NbWO5 (I4mm) was studied in PET-OMAD-S (machine-learned potential), where its softest optical mode frequency at q = 0 (negative if unstable) equals -174.3 1/cm. TiYTa₂O₈ (C2, #5) was studied in MACE-MPA-0 (machine-learned potential), where its softest optical mode frequency at q = 0 (negative if unstable) equals 94.84 1/cm.